{"compound": "AlGa₃P₃Sb", "space_group": "Pmm2, #25", "system": "on the lattice of Ga3AlAs3Sb", "method": "PET-OMAD-S (machine-learned potential)", "incompressibility [GPa]": 46}